Computed values

With r2SCAN+rVV10, we obtain for a 5-atom W cluster on bare Si(100), with buckled dimers (p(2×2)) (lowest form found, unreacted with the surface) (remark: this method missed its lab check; may include a change of the surface itself; an atom lies within the surface; a larger cell may hold a lower, longer shape; rests on an intact structure that is metastable against reacting with the surface; the flat form isn't level) a binding energy per atom relative to isolated adatoms (positive = bound) of 0.65 eV and a binding energy of one atom to the rest of the adsorbed cluster, relative to an isolated adatom (positive if bound) of 0.41 eV.
Calculations on a cluster of 3 Al atoms on the bare MgO(100) surface (lowest form found, unreacted with the surface) with r2SCAN+rVV10 (remark: this method missed its lab check) yield a binding energy per atom relative to isolated adatoms (positive = bound) of 0.83 eV, a binding energy of one atom to the rest of the adsorbed cluster, relative to an isolated adatom (positive if bound) of 1.17 eV, an energy per metal atom referenced to the bulk phase of the metal of 1.44 eV and a per-atom atomisation energy of the adsorbed cluster into gas-phase atoms, leaving the clean slab of 2.30 eV.
With DFT (PBEsol), we obtain for supported W_6 cluster on bare β-phase Mo2N(001) (lowest form found, unreacted with the surface) (remark: the same calculation in r2SCAN+rVV10 missed its lab check; rests on an intact structure that is metastable against reacting with the surface) a binding energy per atom relative to isolated adatoms (positive = bound) of 0.98 eV, a binding energy of one atom to the rest of the adsorbed cluster, relative to an isolated adatom (positive if bound) of 1.36 eV, an energy per metal atom referenced to the bulk phase of the metal of 1.80 eV, a per-atom atomisation energy of the adsorbed cluster into gas-phase atoms, leaving the clean slab of 7.35 eV, an energy to split into supported clusters of 4 and 2 atoms of 2.03 eV and an energy to split into supported clusters of 3 and 3 atoms of 2.52 eV.
With DFT (PBEsol), we obtain for a 6-atom Al cluster on bare cubic TaN(100), distorted (lowest form found, unreacted with the surface) (remark: the same calculation in r2SCAN+rVV10 missed its lab check; a larger cell may hold a lower, longer shape; a soft, vacancy-free slab, unlike the real crystal) a binding energy per atom relative to isolated adatoms (positive = bound) of 0.27 eV, a binding energy of one atom to the rest of the adsorbed cluster, relative to an isolated adatom (positive if bound) of 0.33 eV, an energy per metal atom referenced to the bulk phase of the metal of 0.18 eV, a per-atom atomisation energy of the adsorbed cluster into gas-phase atoms, leaving the clean slab of 3.63 eV, an energy to split into supported clusters of 4 and 2 atoms of 0.14 eV and an energy to split into supported clusters of 3 and 3 atoms of 0.11 eV.
Calculations on an adsorbed Au3 cluster on otherwise adsorbate-free wurtzite ZnO(10-10) (lowest form found, unreacted with the surface) with r2SCAN+rVV10 (remark: this method missed its lab check; the flat form isn't level) yield a binding energy per atom relative to isolated adatoms (positive = bound) of 0.76 eV, a binding energy of one atom to the rest of the adsorbed cluster, relative to an isolated adatom (positive if bound) of 0.52 eV, an energy per metal atom referenced to the bulk phase of the metal of 1.29 eV and a per-atom atomisation energy of the adsorbed cluster into gas-phase atoms, leaving the clean slab of 2.53 eV.
Calculations on a 2-atom Fe cluster on graphene (lowest form found, unreacted with the surface) with r2SCAN+rVV10 (remark: this method missed its lab check) yield a binding energy per atom relative to isolated adatoms (positive = bound) of 0.77 eV, a binding energy of one atom to the rest of the adsorbed cluster, relative to an isolated adatom (positive if bound) of 1.54 eV, an energy per metal atom referenced to the bulk phase of the metal of 3.46 eV and a per-atom atomisation energy of the adsorbed cluster into gas-phase atoms, leaving the clean slab of 1.42 eV.
Calculations on a 4-atom silver nucleus on clean TiN(111) (Ti-terminated) (lowest form found, unreacted with the surface) with DFT (PBEsol) (remark: the same calculation in r2SCAN+rVV10 missed its lab check; a larger cell may hold a lower, longer shape; the slab's magnetism may be an artefact) yield a binding energy per atom relative to isolated adatoms (positive = bound) of 0.13 eV, a binding energy of one atom to the rest of the adsorbed cluster, relative to an isolated adatom (positive if bound) of 0.18 eV, an energy per metal atom referenced to the bulk phase of the metal of -0.32 eV, a per-atom atomisation energy of the adsorbed cluster into gas-phase atoms, leaving the clean slab of 3.40 eV and an energy to split into supported clusters of 2 and 2 atoms of 0.25 eV.
With RPBE, we obtain for a 6-atom Ti cluster on W(110) (lowest form found, unreacted with the surface) (remark: the same calculation in r2SCAN+rVV10 missed its lab check) a binding energy per atom relative to isolated adatoms (positive = bound) of 0.28 eV, a binding energy of one atom to the rest of the adsorbed cluster, relative to an isolated adatom (positive if bound) of 0.40 eV, an energy per metal atom referenced to the bulk phase of the metal of -0.39 eV, a per-atom atomisation energy of the adsorbed cluster into gas-phase atoms, leaving the clean slab of 5.21 eV, an energy to split into supported clusters of 4 and 2 atoms of 0.51 eV and an energy to split into supported clusters of 3 and 3 atoms of 0.57 eV.